## Ti<sub>2</sub>W (I4/mmm), (110) facet, 13.5 Å film
DFT (LDA) results
WF: 4.75 eV